Calculated properties

| formula | symmetry | functional | remark | E_form [eV per atom] |
|---|---|---|---|---|
| SbN2F5 | No. 71 | LDA | doubtful: it includes the strain energy of another functional's geometry | -1.8 |
| TiRhGe | P63/mmc | OFR2 | - | -0.7 |